Simulation summary

amorphous phase of InGaZnO4 (270 K/ps quench), In atom (bonded to 6 O; 3.83 Å from the defect) at an O vacancy holding one H (charge -1; as H on metal; the missing O was bonded to 1 In, 1 Ga and 2 Zn; nearest metals Zn at 1.7 Å, Zn at 1.8 Å, Ga at 1.8 Å, In at 2.6 Å and Zn at 3.3 Å); r2SCAN (remark: not checked against measurements; a learned potential made the glass; it may ionize in a larger cell; metals trap two of the electrons, and in HSE06 such forms are almost never as stable as charge +1; without the cell's charged background, about 0.2 eV higher per unit of positive charge; with the core hole its sign may differ); In 1s binding energy shift in the initial-state approximation, relative to the In mean in the pristine film 0.02 eV; initial-state chemical shift of the In 1s XPS binding energy from the same atom's defect-free value 0.01 eV